{"compound": "H-capped silicon (100)-(2×1) surface, one H on each atom of the dimers", "system": "reaction Si-H* + RuCpEt(CO)2 → Si-Et* + RuH(C5H5)(CO)2 (RuCpEt(CO)2 = dicarbonyl(cyclopentadienyl)(ethyl)ruthenium), 1.18 nm² supercell, gas pressure 10 Pa", "method": "transition-state theory on HSE06-D3(BJ)//r2SCAN+rVV10", "remark": "r2SCAN+rVV10 missed its lab check on sticking probabilities; a lower path may exist; with estimated vibrations", "log10 of the net rate per site in s⁻¹ at 150 °C, ignoring competing reactions": -19.7, "log10 of the net rate per site in s⁻¹ at 250 °C, ignoring competing reactions": -16.1, "log10 of the net rate per site in s⁻¹ at 350 °C, ignoring competing reactions": -13.6, "log10 of the net rate per site in s⁻¹ at 450 °C, ignoring competing reactions": -11.8}